[GGA-PBEsol] tetragonal intermetallic MgPt₅Pd₂ (I4/mmm): formation enthalpy = -0.32 eV per atom
[MGGAC] Ag2CrBr6 (R-3), sheet, 1 layer: net magnetization = 0.22 μB/atom